Simulation summary

| Formula | Space group | Case | Method | Result |
|---|---|---|---|---|
| (NO2)IrF6 | Cmmm | (010) surface | RPBE | ΔE_H (RPBE) -0.68 eV |
| BeZnSe2(100) surface | Pmn21 | - | r²SCAN | IP 6.01 eV |
| TiNiRh2 | P42/mmc | - | r²SCAN | formation enthalpy -0.61 eV/atom |
| AuBa2I3(201) surface | P21/m | - | r2SCAN+rVV10 | surface energy γ 0.36 J/m^2 |